Computed values

Within r2SCAN with a full core hole, an O atom (neighbours Ga at 1.85 Å (which has 4 O), Zn at 2.05 Å (4 O), Zn at 2.13 Å (5 O), In at 2.15 Å (5 O); 3.01 Å from the defect) at an O vacancy (charge 0; the missing O was bonded to 1 In, 1 Ga and 1 Zn; nearest metals Ga at 1.8 Å, In at 2.1 Å, Zn at 2.4 Å, Ga at 2.8 Å and Ga at 3.2 Å) in amorphous-phase InGaZnO₄ (1 eV broadening, energy scale calibrated to ZnO's measured peak) (remark: such values missed their lab check; a learned potential made the glass; it may ionize in a larger cell) is found to have an onset energy of the oxygen K-edge NEXAFS spectrum at the 0.25 Mb level of 532.52 eV, an E_centroid (O K-edge XAS, 528–548 eV) of 538.63 eV, an O K-edge NEXAFS peak position (1st of 5) of 534.1 eV, a photon energy of O K-edge absorption peak 2 of 5 of 535.5 eV, an energy of the 3rd of 5 peaks in the O K-edge XAS spectrum of 538.0 eV and a position of the 4th of 5 absorption peaks at the O K edge of 541.2 eV.